Simulation summary

With PBEsol, we obtain for tetragonal Mg3BN3 (P4/mmm) (-0.8% isotropic strain within the (001) plane) a strain energy of 1.273 meV atom⁻¹ and an average in-plane stress (σxx + σyy)/2 (tensile > 0) of -2.331 GPa.
With MACE-MPA-0+D3(BJ) (machine-learned potential), we obtain for monoclinic Se2S (C2) (-1.2% isotropic strain within the (010) plane) a strain energy of 0.926 meV atom⁻¹ and an average in-plane stress (σxx + σyy)/2 (tensile > 0) of -0.467 GPa.